Computed values

With LDA, we obtain for the (11$\bar{2}$0) facet of CoAl$_3$ intermetallic (space group R$\bar{3}$m) (film thickness 5.6 Å) an average DOS within approximately ±0.2 eV of the Fermi level of 0.730 states/eV per atom, a DOS spin polarization near E$_F$ of -24.11 % and a largest atomic spin magnetic moment of 0.846 Bohr magnetons.
With GGA-PBEsol, we obtain for the L10 NiFe (110) surface (film thickness 8.7 Å) an average nearest-neighbor distance of 2.440 Å, a film thickness (nucleus to nucleus) of 6.965 Å and a minimum interatomic distance of 2.423 Å.
Calculations on the Pb$_3$SSe$_2$ (001) surface (space group Immm) (film thickness 12.8 Å) with r²SCAN yield an E$_{surf}$ of 0.33 J/m².
With PBE+D3(BJ), we obtain for BiSbTe$_2$Se (space group R3m) an a of 4.253 Å, a lattice parameter c of 29.34 Å, a calculated density of 7.208 g cm⁻³, an average nearest-neighbor distance of 2.992 Å and an average spacing between neighboring layers of 9.780 Å.
Calculations on a neutral missing tellurium atom (site 1 of 3) in WMoSTe$_3$ (space group P3m1) (24-atom supercell, referenced to the pure elements) with rev-vdW-DF2 yield an E$_{form}$ of 2.38 eV.
With GGA-PBE, we obtain for the (100) facet of lanthanum antimonide La$_2$Sb (space group I4/mmm) (film thickness 7.0 Å) an average DOS within approximately ±0.2 eV of the Fermi level of 1.610 states/eV per atom.
With GGA-PBE, we obtain for a palladium-on-copper substitution in Be$_2$Cu intermetallic (space group Fd$\bar{3}$m) (25% Pd doping) an a of 6.078 Å, a ⟨d$_{NN}$⟩ (dopant site, 16-fold coordination) of 2.556 Å and a ΔV$_{atom}$/V$_{atom}$ of 2.832 %.
Calculations on a slab model of the (11$\bar{2}$0) surface of lanthanum lutetium oxide (about 8 Å thick, orientation given in the ordered crystal's axes, with yttrium in place of the outermost lanthanum) with vdW-DF-cx yield an electron affinity χ of 2.11 eV.
Calculations on ScIn2Al3N6 (space group P3m1) with GGA-PBE yield an elastic stiffness constant C$_{33}$ of 261.4 GPa, an elastic stiffness constant C$_{44}$ of 52.90 GPa, a Γ-point frequency of the computational cell's topmost phonon branch of 775.9 cm^-1 and an energy of mixing ΔE$_{mix}$ (reference states: InAlN$_2$ and ScAlN$_2$, both in space group P3m1) of 2.802 meV per atom.
Calculations on LaY$_2$ intermetallic (space group P$\bar{6}$m2) with GGA-PBEsol yield a volume per atom of 32.4 Å³ per atom.
With r²SCAN, we obtain for the ordered LiCl$_{0.75}$Br$_{0.25}$ (010) surface (space group C2/m) (film thickness 7.3 Å) an electron affinity χ of 1.26 eV.
Calculations on a niobium-on-hafnium substitution in ferroelectric orthorhombic hafnium oxide (sublattice concentration 1/8) with GGA-PBE (remark: doubtful: it includes the strain energy of another functional's geometry) yield a substitution energy of 4.06 eV.